First-principles data

Task: estimate the DFT-PBEsol result for tetragonal (P42/nmc) Hf0.75Zr0.25O2 with uncompensated vacancies on 6.25% of the O sites (stress-free, one quasi-random Hf24Zr8O60 cell) (remark: the same calculation in r2SCAN+rVV10 missed its lab check; the tetragonal cell has distorted in this method).
Answer: ΔE vs. Pca2_1 46.3 meV per formula unit

Q: What does DFT-r2SCAN give for Hf₀.₅Zr₀.₅O₂ in the orthorhombic Pbcn structure with 6.25% Sc and 3.12% W substitution on the cation sublattice (stress-free, Zr₁₅Hf₁₄Sc₂WO₆₄ SQS supercell, one configuration) (remark: not checked against measurements)?
A: The ΔE vs. Pca2_1 is 32.2 meV per formula unit.

Task: estimate the HSE06 on r2SCAN+rVV10 geometries result for monoclinic (P21/c) HfO2 with Ba on 6.25% of the cation sites and Nb on 12.5% of the cation sites (stress-free, one quasi-random Hf26Nb4Ba2O64 cell) (remark: not checked against measurements).
Answer: ΔE vs. Pca2_1 -82.2 meV per formula unit

Task: estimate the DFT-r2SCAN result for Pbca ZrO₂ doped with 6.25% Sc on the cation sublattice, with 1.56% charge-compensating plus 3.12% uncompensated vacancies on the O sublattice (stress-free, Zr₃₀Sc₂O₆₁ SQS supercell, one configuration) (remark: not checked against measurements).
Answer: ΔE vs. Pca2_1 -6.3 meV per formula unit

Task: estimate the DFT-PBEsol result for orthorhombic antipolar Hf₀.₅Zr₀.₅O₂ (space group No. 61, Pbca) containing barium on 6.25% and tantalum on 12.5% of its cation sites (stress-free, Hf₁₃Zr₁₃Ta₄Ba₂O₆₄ SQS supercell, one configuration) (remark: not checked against measurements).
Answer: ΔE vs. Pca2_1 -16.1 meV per formula unit

Task: estimate the DFT-r2SCAN result for monoclinic (P21/c) HfO2 with Ba on 6.25% of the cation sites and Mo on 6.25% of the cation sites (stress-free, one quasi-random Hf28Ba2Mo2O64 cell) (remark: not checked against measurements).
Answer: ΔE vs. Pca2_1 -36.7 meV per formula unit

Q: What does DFT (LDA) give for orthorhombic antipolar Hf₀.₅Zr₀.₅O₂ (space group No. 61, Pbca) containing scandium on 9.38% and vanadium on 9.38% of its cation sites (stress-free, Hf₁₃Zr₁₃Sc₃V₃O₆₄ SQS supercell, one configuration) (remark: not checked against measurements)?
A: The ΔE vs. Pca2_1 is 0.5 meV per formula unit.

Task: estimate the DFT (LDA) result for tetragonal P42/nmc HfO₂ with Sc and Mo substituting 6.25% and 3.12% of the cations, respectively (stress-free, Hf₂₉Sc₂MoO₆₄ SQS supercell, one configuration) (remark: the same calculation in r2SCAN+rVV10 missed its lab check).
Answer: ΔE vs. Pca2_1 52.6 meV per formula unit